Calculated properties

Task: estimate the PET-MAD-S 1.6+D3(BJ) (machine-learned potential) result for AlGa2InP4 in Cm, No. 8 (strained +1.5% in shear between [010] and [001]).
Answer: strain energy E_s 0.672 meV atom⁻¹ and shear stress component 0.657 GPa